DFT results

Li at an interstitial site (Li<sub>i</sub>) in Nb<sub>2</sub>N (No. 162) was studied in optB86b-vdW on r2SCAN geometries (remark: not checked against measurements), where its solution energy of Li relative to bulk Li equals 3.57 eV.
an extra Ni atom in hydrogenated amorphous silicon carbide (SiC:H) with 42% H (charge +1, Fermi level at mid-gap, mean over cells' lowest sites) was studied in r2SCAN+rVV10 on r2SCAN geometries (remark: not checked against measurements; the glass is a bond-switching model; the glass settled further in some cells), where its solution energy relative to bulk Ni equals 2.41 eV and its solution energy relative to an isolated Ni atom equals -2.43 eV.
Within r²SCAN, a substitutional Ru impurity at the Nb site (RuNb) in NbSi<sub>2</sub> (No. 180) (remark: not checked against measurements) is found to have a defect formation energy of dissolved Ru, chemical potentials fixed by bulk Ru and bulk Nb of 0.85 eV.
A substitutional Sc impurity at the Al site (ScAl) in Ta<sub>2</sub>AlC (No. 194) was studied in PBEsol on r2SCAN geometries (remark: not checked against measurements), where its defect formation energy of dissolved Sc, chemical potentials fixed by bulk Sc and bulk Al equals 0.71 eV.
Within r²SCAN, an added Y atom in a-Si<sub>2</sub>N<sub>2</sub>O (charge state +3, E<sub>F</sub> at midgap, averaged over the lowest-energy site of each cell) (remark: not checked against measurements; a learned potential made the glass; the guest binds to a flaw of the glass in some cells) is found to have a solution energy relative to bulk Y of 0.13 eV and a solution energy relative to an isolated Y atom of -3.98 eV.
an added Co atom in a-Al<sub>3</sub>O<sub>3</sub>N (charge state +1, E<sub>F</sub> at midgap, averaged over the lowest-energy site of each cell) was studied in r2SCAN+rVV10 on r2SCAN geometries (remark: not checked against measurements; a learned potential made the glass), where its solution energy relative to bulk Co equals 1.53 eV and its solution energy relative to an isolated Co atom equals -3.36 eV.
an added La atom in a-MgSiO<sub>3</sub> (q = 0, ensemble mean over amorphous models, lowest-energy site in each) was studied in PBEsol on r2SCAN geometries (remark: not checked against measurements; a learned potential made the glass; charge or spin leaves the guest in some cells; the glass settled further in some cells), where its solution energy relative to bulk La equals -0.33 eV and its solution energy relative to an isolated La atom equals -5.08 eV.
A substitutional Ge impurity at the Ti site (GeTi) in TiSi (No. 62) (Δμ<sub>i</sub> ≤ 0 and vacancy E<sub>f</sub> ≥ 0 as the only bounds on the rich limits, no limits from other compounds) was studied in optB86b-vdW on r2SCAN geometries (remark: not checked against measurements), where its solution energy of Ge under Ti-rich conditions, relative to bulk Ge equals 4.03 eV and its solution energy of Ge under Si-rich conditions, relative to bulk Ge equals 2.49 eV.
Cr at an interstitial site (Cr<sub>i</sub>) in Pd<sub>2</sub>Si (No. 189) was studied in PBEsol on r2SCAN geometries (remark: not checked against measurements), where its solution energy of Cr relative to bulk Cr equals 1.81 eV.
Within r²SCAN, interstitial Cr in IrSi (Pnma) (remark: not checked against measurements) is found to have a solution energy of Cr relative to bulk Cr of 1.97 eV.
Within PBEsol on r2SCAN geometries, an extra Ti atom in porous organosilicate glass (SiCOH) with two methyl groups to three Si (charge +2, Fermi level at mid-gap, mean over cells' lowest sites) (remark: not checked against measurements; the glass is a bond-switching model) is found to have a solution energy relative to bulk Ti of 2.89 eV and a solution energy relative to an isolated Ti atom of -2.94 eV.
A substitutional Ga impurity at the Ti site (GaTi) in TiTaN<sub>2</sub> (No. 141) (ordered alloy) was studied in RPBE on r2SCAN geometries (remark: not checked against measurements), where its defect formation energy of dissolved Ga, chemical potentials fixed by bulk Ga and bulk Ti equals 3.93 eV.
Within PBEsol on r2SCAN geometries, an added Zr atom in a-Si<sub>3</sub>N<sub>4</sub> (q = 0, ensemble mean over amorphous models, lowest-energy site in each) (remark: not checked against measurements; a learned potential made the glass; the guest binds to a flaw of the glass in some cells) is found to have a solution energy relative to bulk Zr of -0.40 eV and a solution energy relative to an isolated Zr atom of -7.19 eV.
Within PBEsol on r2SCAN geometries, V on Al's site in Mo3Al (Pm-3n) (rich limits set by the pure elements or spontaneous vacancies, ignoring other compounds) (remark: not checked against measurements) is found to have a solution energy of V under Mo-rich conditions, relative to bulk V of 0.21 eV and a solution energy of V under Al-rich conditions, relative to bulk V of 1.16 eV.
an extra K atom in amorphous MoN (relaxed from the largest voids, mean over sites) was studied in RPBE on r2SCAN geometries (remark: not checked against measurements; a learned potential made the glass; the glass settled further at some sites; an estimate, as the glass settled further at some sites), where its solution energy relative to bulk K equals 2.55 eV.
A substitutional Ti impurity at the Mo site (TiMo) in MoC (No. 187) was studied in r²SCAN (remark: not checked against measurements), where its defect formation energy of dissolved Ti, chemical potentials fixed by bulk Ti and bulk Mo equals -0.03 eV.
A substitutional Ir impurity at the N site (IrN) in TiAlN<sub>2</sub> (No. 141) (ordered alloy) was studied in RPBE on r2SCAN geometries (remark: not checked against measurements), where its solution energy of Ir relative to bulk Ir and N<sub>2</sub> equals 7.69 eV.
In on N's site in Ti2N (P42/mnm) was studied in PBEsol on r2SCAN geometries (remark: not checked against measurements), where its solution energy of In relative to bulk In and N<sub>2</sub> equals 10.35 eV.